Calculated properties

Calculations on interstitial H near SiO$_2$ on polar Al$_{0.25}$Ga$_{0.75}$N faces (3.6 Å on the a-SiO$_2$ side of interface 1, Al$_{0.25}$Ga$_{0.75}$N(0001) metal face, +1 state bonded to 1 O, -1 state bonded to 1 Si) with HSE06 (remark: one site in one model; the defect moves or rebonds away from this site) yield a spin-only total magnetic moment of the supercell, charge state 0 of 1 μ_B, a shortest interatomic distance from the H atom to a bonded neighbour, Si, charge state 0 of 1.465 angstrom, an intrinsic atomic orbital (IAO) partial charge of H in charge state 0 of -0.18 e and a largest atomic Hirshfeld spin population, on O, charge state 0 of 0.66 μ_B.

With r2SCAN with a full core hole, we obtain for the O atom (of those within 4 Å) whose 1s level changes most at an O vacancy (charge +2) in amorphous In-Ga-Zn oxide (In:Ga:Zn = 2:1:1) (remark: such values missed their lab check; a learned potential made the glass; some sites aren't minima in HSE06; some sites include a lasting rearrangement of the glass) an O K-edge absorption onset averaged over the 3 sites bonded to 2 In and 2 Zn (0.25 Mb threshold, 1 eV broadening, calibrated to the measured ZnO peak) of 531.19 eV, an O K-edge absorption onset averaged over the 3 sites bonded to 3 In and 1 Ga (0.25 Mb threshold, 1 eV broadening, calibrated to the measured ZnO peak) of 531.44 eV, an onset energy E$_{onset}$ of the O K absorption edge at 0.25 Mb (average of the 6 sites with a first coordination shell of 1 In, 1 Ga and 1 Zn, 1 eV broadening, calibrated against the measured ZnO peak) of 531.69 eV, a center of gravity of the O K-edge absorption from 528 to 548 eV (mean of 34 sites, 1 eV broadening, energy scale calibrated to the measured ZnO peak) of 538.49 eV, a spectral centre of mass of the O K-edge absorption (528 to 548 eV, 1 eV smearing, calibrated using the measured peak of ZnO, minimum among 34 sites) of 537.96 eV and a centroid energy E$_c$ of the O K-edge X-ray absorption spectrum (integration window 528–548 eV, 1 eV broadening, measured ZnO peak as energy calibrant, largest value for 34 sites) of 539.03 eV.

Calculations on Si on In's site next to a vacancy of P in zinc-blende InP (F-43m) (charge +1, Cs symmetry) with RPBE at r2SCAN's lattice yield an average Si–P bond length (3 bonds of the defect Si, 64-site supercell, single k-point) of 2.282 angstrom.

With r2SCAN on PBEsol geometries, we obtain for randomly placed Pd atoms on Rh sites in Rh (Fm-3m) (5.8 per 100 lattice sites) an estimated relative weight of Rh states in the Fermi-level PDOS of 95 % and an estimated relative weight of Pd states in the Fermi-level PDOS of 5 %.

Calculations on the gas-phase dissociative ionization e⁻ + NiCl2(tmeda) → NiCl2⁺ + tmeda + 2 e⁻ (tmeda: tetramethylethylenediamine) with PBE0-D3(BJ)//ωB97X-D3(BJ) (remark: not checked against measurements; a ground state's spin is unsure) yield a minimum energy thermochemically required for the reaction at 0 K of 13.59 eV.

With PBEsol on HSE06 geometries, we obtain for a Ge dangling bond (backed by two Si and one Ge) (charge -1; 0.7 Å into the Si0.25Ge0.75 from the interface; nearest its centre are Ge at 0.0 Å, Si at 2.4 Å and Si at 2.5 Å) in a stack of SiO$_2$ on fully relaxed (001) Si$_{0.25}$Ge$_{0.75}$ (remark: atoms' shifts narrowly missed their lab check; one small model of the interface; the alloy is an ordered stand-in) an initial-state O 1s core-level shift (CLS) in binding energy due to the defect for a single atom at 3.4 Å from its centre (higher in value of 2 inequivalent sites there) of -0.50 eV, a defect-induced O 1s BE shift without final-state effects (one atom 3.6 Å from the defect center, lower signed value of the 2 site types there) of -0.58 eV, an initial-state O 1s core-level shift (CLS) in binding energy due to the defect for a single atom at 3.6 Å from its centre (higher in value of 2 inequivalent sites there) of -0.29 eV, an initial-state Si 2p binding energy shift due to the defect, for a single atom 3.8 Å from the defect centre of -0.29 eV, an average initial-state Ge 2p BE shift due to the defect for 2 atoms 3.8 Å from its center of -0.33 eV and an initial-state Si 2p binding energy shift due to the defect, for a single atom 3.9 Å from the defect centre of -0.39 eV.

Calculations on the second intermediate in the aqueous cleavage of the Ge-O bond of Ge(GeH3)(OH)2-OGeH3 (a cluster model of germanium's native oxide) by H2O2 (keeping its O-O bond) (3 further explicit waters, etchant at 1 mol/L, associative path; at this point: adduct) with ωB97M-V/SMD//B3LYP-D4 yield a Wiberg bond order between the central Ge and the leaving O of 0.32, an IAO atomic charge at the Ge centre of 1.32 e and an IAO partial charge of the leaving oxygen atom of -0.80 e.

Calculations on the band of the skeletal bend at B bonded to two Cl and Si (mixed with the skeletal bend at Si bonded to B and three Si; motion of the slab's own bonds; one mode per cell) at the reacting site after the step BCl3(g) → BCl2* + Cl* (at the two atoms of one dimer (bare Si and bare Si)) on otherwise H-terminated Si(001)-2×1 (2.4 nm² supercell) with PBEsol (remark: not checked against measurements; the product may have lower forms) yield an I$_{IR}$ per cell (E ⊥ surface) of 0.5 km/mol.

Calculations on an In atom (bonded to 5 O; to 6 O without the defect; 2.68 Å from the defect) at an O vacancy (charge 0; the missing O was bonded to 3 In and 1 Ga; nearest metals Ga at 1.6 Å, In at 2.0 Å, In at 2.3 Å, In at 2.7 Å and Ga at 3.4 Å) in amorphous InGaO_x (In/Ga = 3/1) with LAK on r2SCAN geometries (remark: such values missed their lab check, which had only other elements; a learned potential made the glass; it may ionize in a larger cell) yield a QCC C_Q for In-115 of -193 MHz.

With r2SCAN molecular dynamics, we obtain for a recoiling Al atom in AlN (P63mc) (wurtzite structure, bonded to 4 N, 192-atom cell at 0 K, kicked about 3° off [0001], 3° from pointing at a bonded neighbour, on a line that passes 0.1 Å from the N atom 1.9 Å ahead) a largest single-atom E$_{kin}$ excluding the struck atom, following a recoil of 11.9 eV of 6.2 eV, a largest single-atom E$_{kin}$ excluding the struck atom, following a recoil of 14.3 eV of 7.8 eV, a largest single-atom E$_{kin}$ excluding the struck atom, following a recoil of 17.2 eV of 9.8 eV, a largest single-atom E$_{kin}$ excluding the struck atom, following a recoil of 20.6 eV of 12.2 eV, a largest single-atom E$_{kin}$ excluding the struck atom, following a recoil of 24.8 eV of 15.2 eV and a largest single-atom E$_{kin}$ excluding the struck atom, following a recoil of 29.7 eV of 18.8 eV.

With ωB97M-V/SMD//B3LYP-D4, we obtain for the second transition state in the aqueous cleavage of the Si-O bond of Si(CH3)2-O in the ring Si(CH3)2O(SiH2O)2 (a cluster model of a low-k organosilicate) by HF2⁻ (3 further explicit waters, etchant at 1 mol/L, associative path; at this point: Si-O breaks and H transfer) a Wiberg bond order between the central Si and the leaving O of 0.23, an IAO atomic charge at the Si centre of 1.70 e and an IAO partial charge of the leaving oxygen atom of -0.99 e.

Calculations on the $\mathrm{Zn_{Hf}}$ defect in ordered Hf$_{0.5}$Zr$_{0.5}$O$_2$ (Pc) (μ$_{tot}$(q = -1) = 1 μB, μ$_{tot}$(q = -2) = 0 μB) with r2SCAN (remark: one charge is never the lowest (negative U)) yield a generalized coordinate change ΔQ, charge states -1/-2 of 2.30 amu^½ Å and a largest atom displacement on changing charge state, -1/-2 of 0.15 angstrom.

With HSE06 on r2SCAN geometries, we obtain for InGaZnO$_4$:Pb (R3m, 11.1% substitution on the Ga site, [Pb] = 1.4×10²¹ cm⁻³) (ordered uncharged dopants in a crystal with separate gallium and zinc layers, r2SCAN-optimized lattice of the undoped material, spin-orbit effects ignored) (remark: not checked against measurements) an E$_V$(doped) − E$_V$(undoped) with the host cores aligned of 0.017 eV, a remaining spectral weight at the top of the valence band of 95 %, a Pb contribution to the valence band maximum of 0.1 % and a valence-band-edge spin splitting ΔE$_v$ (minority − majority) of 0.018 eV.

With rev-vdW-DF2, we obtain for the band of the Hf-N stretch of NH bonded to two Hf and Mo (mixed with the antisymmetric Hf-O stretch of OH bonded to two Hf; bend of OH bonded to two Hf and Mo; one mode per cell) at the reacting site after the step N-H* + MoO2Cl2 → N-MoO2Cl* + HCl on aminated monoclinic HfO$_2$(001) with surface densities of 3.8 bridging NH$_2$/nm² and 3.8 bridging OH/nm² (1.1 nm² supercell) (remark: such values missed their lab check in r2SCAN+rVV10; the product may have lower forms; less sure, as it couples to atoms that were held) a vibrational frequency in the harmonic approximation of 595 1/cm.

Calculations on the ($\mathrm{S_{N}}$–$\mathrm{V_{N}}$) defect complex in cubic boron nitride (charge +1, spin 1/2, about Cs symmetry, nucleus: N with 4 B at 1.55 to 1.58 Å, 3.14 Å from the atom with the most spin, mean of 2 alike) with PBEsol on HSE06 geometries (remark: a lower, rearranged state exists) yield a ¹⁴N isotropic hyperfine coupling constant of 11.4 MHz, a ¹⁴N anisotropic hyperfine constant b (A∥ = a + 2b) of 0.97 MHz and a Voronoi spin population of the atom of 0.016 electrons.

Calculations on the intermediate in the aqueous cleavage of the Si-O bond of Si(OH)F2-OH by HO2⁻ (keeping its O-O bond) (3 further explicit waters, etchant at 1 mol/L, associative path; at this point: adduct) with B3LYP-D4/C-PCM yield a Si(central)–O(leaving) bond length of 1.672 angstrom.

With r2SCAN+rVV10, we obtain for HBr adsorbed on GaN(0001) with 3/4 of the surface Ga atoms capped by H (non-dissociative adsorption, θ = 0.95 nm⁻²) (remark: not checked against measurements; the slab has an unscreened polarization field; at best metastable, as a reacted form is lower in r2SCAN+rVV10) an electronic adsorption energy ΔE$_{ads}$, exothermic negative of -0.14 eV.

Calculations on gaseous PH2(SiMe3) (name: (trimethylsilyl)phosphine) with binary-encounter-Bethe (BEB) theory on Hartree-Fock orbitals with an ωB97M-V threshold (remark: this method missed its lab check) yield a maximum total electron-impact ionization cross section of 16.3 Å².

With r2SCAN+rVV10, we obtain for the ligand transfer F* + SiCl4 → Cl* + SiFCl3, which hands Cl to a top Zr atom (originally bonded to 5 F and 3 O; already with 1 Cl in place of as many F) on fluorine-terminated m-ZrO$_2$($\bar{1}$11) with a F surface density of 18.0 nm⁻² (surface unit cell of 1.33 nm²) (remark: not checked against measurements; the starting surface has a lower form; the surface is metastable, as it has a lower form) an adsorption energy E$_{ads}$ prior to reaction, with negative values for exothermic adsorption of -0.45 eV, a reaction energy with products still adsorbed, relative to the separated reactants of 0.19 eV and a reaction energy from the separated reactants to the separated products, in the surface's lowest form found of 0.05 eV.

Calculations on Ag at the Σ9 (114)[1-10] symmetric tilt grain boundary in fcc Cu (substituting for Cu, 3.69 solute atoms per nm²) with r2SCAN + Landauer transport (remark: this method missed its lab check on pure metals' clean boundaries; a lower structure may exist; may not be converged) yield a RA_doped − RA_clean of 0.016 fΩ m², an areal resistance of 0.134 fΩ m², a R̄ of 13.1 % and an area-normalised Landauer conductance, G/A of 0.9840 ×10¹⁵ S/m².

With r2SCAN on HSE06 geometries, we obtain for the ($\mathrm{Si_{La}}$–$\mathrm{V_{O}}$) defect complex in hexagonal lanthanum(III) oxide (P$\bar{3}$m1) (charge +2, spin 1/2, on the O site with 6 La at a mean 2.73 Å, about Cs symmetry, nucleus: La with 6 O at 2.35 to 2.71 Å, with the most spin) a Voronoi spin population of the atom of 0.197 electrons.

Calculations on Ag on Sn's site in rutile SnO2 (P42/mnm) (net spin 0 μB at charge +1 and 1 μB at charge 0) with r2SCAN (remark: such values missed their lab check) yield an emission FWHM at 0 K for electron capture in charge state +1 of 0.45 eV.

Calculations on the band of the Hf-O stretch of O bonded to Hf and Si (mixed with the symmetric Si-Cl stretch of Cl bonded to Si; skeletal bend at Si bonded to three Cl and O; one mode per cell) at the reacting site after the step Hf-O-H* + SiCl4 → Hf-O-SiCl3* + HCl (earlier: HfCl4 binds at O-H and loses Cl as HCl, then H2O replaces the grafted group's Cl with OH, releasing HCl (three times)) on α-cristobalite SiO2(101) with 4.9 single silanols per nm² (1.6 nm² cell) with PBEsol (remark: such values missed their lab check in r2SCAN+rVV10; another conformer than in r2SCAN+rVV10; the product may have lower forms) yield a vibrational frequency in the harmonic approximation of 536 1/cm.

Calculations on zinc impurity at the CSL Σ9 (114)[1$\bar{1}$0] symmetric tilt boundary in fcc iridium (one impurity atom per 1.25 nm²) with r2SCAN (remark: this method missed its lab check) yield a segregation energy at the most stable site, relative to a substitutional site in bulk Ir (negative = favorable segregation) of -0.48 eV.

Calculations on nitrogen on the oxygen site near the Al$_2$O$_3$/Al$_{0.25}$Ga$_{0.75}$N(0001) interface (Al$_{0.25}$Ga$_{0.75}$N(000$\bar{1}$)/a-Al$_2$O$_3$, N face, interface 2, 1.7 Å into a-Al$_2$O$_3$, site coordinated by 3 Al) with r2SCAN (remark: one site in one model; includes a wider rearrangement of the stack; not converged with the cell's size; the same calculation in HSE06 missed its lab check) yield an effective electron correlation energy, U_eff, of the defect in charge state +1 of -0.83 eV.

Calculations on monoclinic (P21/c) HfO2 with Y on 3.12% of the cation sites and V on 3.12% of the cation sites (stress-free, one quasi-random Hf30YVO64 cell) with PBEsol (remark: not checked against measurements) yield a shortest pseudocubic lattice parameter of 5.095 angstrom, an intermediate edge length of the pseudocubic cell of 5.175 angstrom and a largest of the three pseudocubic cell lengths of 5.271 angstrom.

Calculations on polar Pca2₁ Hf$_{0.5}$Zr$_{0.5}$O$_2$ containing Ba on 6.25% of cation sites together with compensating O-site vacancies on 3.12% of O sites (epitaxially strained to the (111) plane of the polar phase at +2% biaxial strain, in its own lowest-energy orientation, single Hf$_{15}$Zr$_{15}$Ba$_2$O$_{62}$ SQS) with PBEsol (remark: not checked against measurements; the polar phase is strongly distorted; the best-oriented polar phase is strongly distorted) yield a total energy difference with respect to the Pca2_1 ferroelectric film of 0.0 meV per formula unit.

With transition-state theory with Eckart tunneling on CCSD(T)//ωB97X-D3(BJ), we obtain for the exchange reaction RuHCl(CO)$_3$(g) + SiH$_4$(g) → RuH$_2$(CO)$_3$(g) + SiH$_3$Cl(g) (remark: not checked against measurements; overstated, as the saddle lies below the reactants; its basis overbinds saddles with such heavy atoms, so the barrier is probably too low) a decadic logarithm of the reaction rate constant in cm³ per molecule per second at 100 °C in the high-pressure limit of -15.5, a decadic logarithm of the reaction rate constant in cm³ per molecule per second at 200 °C in the high-pressure limit of -15.1, a decadic logarithm of the reaction rate constant in cm³ per molecule per second at 300 °C in the high-pressure limit of -14.9 and a decadic logarithm of the reaction rate constant in cm³ per molecule per second at 400 °C in the high-pressure limit of -14.7.

Calculations on the reaction TaF5* → TaF4* + F* on Si-terminated TaSi2(10-12) precovered with 15.7 Si per nm² (1.53 nm² cell) with harmonic transition-state theory on optB88-vdW//rev-vdW-DF2 (remark: the same calculation in rev-vdW-DF2 missed its lab check on clean surfaces' barriers; the surface itself rearranges; the layer rearranges into a lower form than its reference; an adsorbed state may be short-lived; the layer has a lower arrangement that the search missed; the layer is metastable) yield a log10 k$_{fwd}$ (s⁻¹) at 200 °C of 12.8, a log10 k$_{fwd}$ (s⁻¹) at 300 °C of 12.7 and a log10 k$_{fwd}$ (s⁻¹) at 400 °C of 12.7.

Calculations on AlH3(N(CH3)3) adsorbed on Al-terminated θ-CuAl2(001) precovered with 1.1 hfac per nm² (1.83 nm² cell, hfac: hexafluoroacetylacetonate) with RPBE//rev-vdW-DF2 (remark: the same calculation in rev-vdW-DF2 missed its lab check on clean surfaces; the clean surface's cell may differ in width) yield a weakening of adsorption relative to the clean surface (positive if weaker) of 0.04 eV.

Calculations on layered hexagonal (held flat) ZnO with Ge on 4.17% of the cation sites and compensating vacancies on 4.17% of the cation sites (stress-free, one quasi-random Zn44Ge2O48 cell) with PBEsol (remark: not checked against measurements) yield an E − E$_{wz}$ of 91.1 meV per formula unit.

Calculations on FE PbZr$_{0.5}$Ti$_{0.5}$O$_3$ (tetragonal, P4mm, (001) orientation) between the Ni-terminated faces of two NiAl(001) electrodes shorted together (17 cation planes thick, ending in (Zr,Ti)O2, ordered alloy, CsCl-type NiAl strained to fit the film, abrupt single-domain model) with r2SCAN+rVV10 (remark: not checked against measurements) yield a minor principal strain imposed on the electrode to fit the film (positive in tension) of -1.3 % and a max. principal electrode strain for lattice matching to the film (tensile > 0) of -1.3 %.